Calculated properties

We ran HSE06 on RbMnSbTe3 (P2_1/m, #11) and found that its calculated minimum direct band gap is 1.80 eV and its calculated energy gap including spin-orbit interaction is 1.41 eV. We ran r2SCAN on Zr5Sb3O (P6_3/mcm, #193) and found that its Fermi-level DOS including spin-orbit effects is 0.41 per eV per atom. We ran r2SCAN on WCr4Ir (F-43m, #216) and found that its Cr-projected spin moment magnitude from a calculation with spin-orbit coupling is 0.31 Bohr magnetons. When Y7S (Cmcm, #63) is calculated with r2SCAN, the Y 4d partial density of states at the Fermi level per eV per Y atom is 0.63 and the S 3p partial density of states at the Fermi level per eV per S atom is 0.043. When CaGa2Al (Pnma, #62) is calculated with r2SCAN, the C44 is 27.8 GPa, the C55 is 49.9 GPa and the C66 is 43.4 GPa. We ran r2SCAN on Y2MgPd4Ga3 (P-4m2, #115) and found that its resistivity–mean free path product along the worst axis is 17.7 ×10⁻¹⁶ Ω m². We ran r2SCAN on LaYNi2Ge2 (P-3m1, #164) and found that its resistivity–mean free path product along the worst axis is 16.3 ×10⁻¹⁶ Ω m². When Ba3MnS5 (I4/mcm) is calculated with r²SCAN+rVV10, the shortest Mn–S bond length is 2.17 Å and the shortest Ba–S bond length is 3.10 Å. We ran r2SCAN on YRhH3 (Cmcm) and found that its CIE 1976 lightness is 76, its colour parameter a* is 2, its colour coordinate b* is 18 and its metric chroma C*ab is 19. When LiPbAcTe3 (P2_1/m, #11) is calculated with r²SCAN+rVV10, the number of electrons in occupied 5s states per Te atom is 1.7, the normalized first moment of the occupied Te 5s projected density of states about the VBM is -10.27 eV, the number of electrons in occupied 5p states per Te atom is 4.6 and the normalized first moment of the occupied Te 5p projected density of states about the VBM is -1.72 eV. We ran r²SCAN+U shifted to the HSE06 gap on BaFe(AsO4)2 (C2/m, #12) and found that its n (λ = 589 nm, E at 3° to b) is 2.32, its refractive index for 589 nm light polarised at an angle of 38° to the a-axis is 2.57 and its refractive index n for 589 nm light polarised at 45° to the c axis is 2.72. When FeScTeO6 (P4_2nm, #102) is calculated with r²SCAN+U, the total magnetic moment per atom is 0.00 μB/atom.